r²SCAN run on Zn5S4Te [I-4m2], (100) surface, 7.8 Å film finished: ionization energy = 5.27 eV